intermetallic CrIr3 in Pm-3m, No. 221 by PBEsol+DMFT → largest long-lived d-shell local moment in the paramagnetic state 1.000 μB, max. instantaneous d moment 2.250 μB
erbium manganese silicide ErMn2Si2 in I4/mmm, No. 139 by PBEsol+DMFT → largest long-lived d-shell local moment in the paramagnetic state 1.801 μB, max. instantaneous d moment 2.531 μB
intermetallic VRh5, (010) slab, ~11 Å thick by PBEsol+DMFT → largest long-lived d-shell local moment in the paramagnetic state 0.113 μB, max. instantaneous d moment 1.814 μB, quasi-particle mass in units of the bare band mass 1.206
CrI3 (chromium triiodide) in P-31m, No. 162 by PBEsol+DMFT → largest long-lived d-shell local moment in the paramagnetic state 3.327 μB, max. instantaneous d moment 3.512 μB
intermetallic RuCo2Cu in P4/mmm, No. 123 by PBEsol+DMFT → largest long-lived d-shell local moment in the paramagnetic state 0.814 μB, max. instantaneous d moment 1.647 μB
lanthanum copper oxide LaCuO3 in R-3c, No. 167, Zn_Cu, 1 out of 8 by PBEsol+DMFT → largest long-lived d-shell local moment in the paramagnetic state 0.177 μB, max. instantaneous d moment 0.939 μB
chalcopyrite cadmium silicon phosphide, Cu_Si, 1 out of 10 by PBEsol+DMFT → largest long-lived d-shell local moment in the paramagnetic state 0.011 μB, max. instantaneous d moment 0.329 μB
chromium niobium molybdenum nitride Cr2NbMoN4 in P3m1, No. 156, N_i⁰, 32-site supercell by PBEsol+DMFT → largest long-lived d-shell local moment in the paramagnetic state 1.055 μB, max. instantaneous d moment 2.188 μB
intermetallic MnAgZn (100) in P4/nmm, No. 129, slab thickness = 4.2 Å by PBEsol+DMFT (remark: doubtful: the cell's symmetry or starting geometry may have kept it from a lower structure) → largest long-lived d-shell local moment in the paramagnetic state 1.681 μB, max. instantaneous d moment 2.515 μB, quasi-particle mass in units of the bare band mass 2.726
intermetallic Co2MgAl in I4/mmm, No. 139 by PBEsol+DMFT → largest long-lived d-shell local moment in the paramagnetic state 0.174 μB, max. instantaneous d moment 1.330 μB, quasi-particle mass in units of the bare band mass 1.493
nickel niobium sulfide NiNb2S6 in C2/m, No. 12, freestanding sheet, 1-layer by PBEsol+DMFT → largest long-lived d-shell local moment in the paramagnetic state 0.036 μB, max. instantaneous d moment 1.648 μB, quasi-particle mass in units of the bare band mass 1.081
Nb4W3C3N4 in P3m1, No. 156, As_N (site 4 of 4), 25% As doping by PBEsol+DMFT → largest long-lived d-shell local moment in the paramagnetic state 0.103 μB, max. instantaneous d moment 1.670 μB